Compound; Case; Method; Remark; Result
bare bixbyite Y2O3(111); "Cl atom (in Cl3Hf; bonded to Hf, and to Y of the surface; one of 2 alike) of reacted HfCl4 (split into Cl3Hf (on O and Y) and Cl (on Y)), coverage 0.52 per nm²"; r²SCAN+rVV10; other products may be lower; "bond distance R(Cl–Hf) 2.56 Å; distance from adsorbate Cl to the bonded surface Y atom 2.83 Å; height h above the top non-H atom of the adsorbate-free slab 2.0 Å"
bare amorphous HfO2; Cl atom (bonded to Hf of the surface) of reacted HfCl4 (split into Cl3Hf (on Hf and O) and Cl (on Hf)), coverage 0.84 per nm²; r²SCAN+rVV10; "one small patch, and a learned potential made the glass; other products may be lower"; "distance from adsorbate Cl to the bonded surface Hf atom 2.39 Å; height h above the top non-H atom of the adsorbate-free slab 0.4 Å"